First-principles data

ωB97X-D3(BJ) gives gaseous Hf(vinyl)(NMe2)3⁺ (doublet, cation of: tris(dimethylamido)(vinyl)hafnium) a θ<sub>max</sub>(N–Hf–N) of 113 °.